Simulation summary

Calculations on the B-P pair (B_Ga–P_N) in GaN (q = 0) with r2SCAN meta-GGA (remark: such values missed their lab check, which had only other elements) yield an initial-state contribution to the Ga 2p XPS binding-energy shift from the pristine crystal, averaged over 3 atoms 2.8 Å from the defect centre of 0.04 eV, a Ga 2p binding energy shift relative to defect-free bulk in the initial-state approximation (single atom 3.0 Å from the defect centre) of 0.22 eV, an initial-state contribution to the Ga 2p XPS binding-energy shift from the pristine crystal, averaged over 4 atoms 3.2 Å from the defect centre of 0.15 eV, an initial-state contribution to the Ga 2p XPS binding-energy shift from the pristine crystal, averaged over 2 atoms 3.6 Å from the defect centre of 0.04 eV and an initial-state contribution to the Ga 2p XPS binding-energy shift from the pristine crystal, averaged over 2 atoms 3.8 Å from the defect centre of 0.00 eV.

With r2SCAN meta-GGA, we obtain for the S-Ga pair (S_O–Ga_i) in monoclinic Ga2O3 (net charge +1, Ga and O sites with Ga–O bond lengths of 1.94–2.08 Å (×6) and 1.84–1.94 Å (×3) respectively) (remark: such values missed their lab check, which had only other elements) a Ga 2p binding energy shift relative to defect-free bulk in the initial-state approximation (single atom 0.3 Å from the defect centre) of 0.22 eV, a Ga 2p binding energy shift relative to defect-free bulk in the initial-state approximation (single atom 2.0 Å from the defect centre) of 0.27 eV, a Ga 2p binding energy shift relative to defect-free bulk in the initial-state approximation (single atom 3.0 Å from the defect centre) of 0.80 eV, a Ga 2p binding energy shift relative to defect-free bulk in the initial-state approximation (single atom 4.3 Å from the defect centre) of 0.51 eV, an initial-state contribution to the Ga 2p XPS binding-energy shift from the pristine crystal, averaged over 3 atoms 4.4 Å from the defect centre of 0.50 eV and a Ga 2p binding energy shift relative to defect-free bulk in the initial-state approximation (single atom 5.7 Å from the defect centre) of 0.52 eV.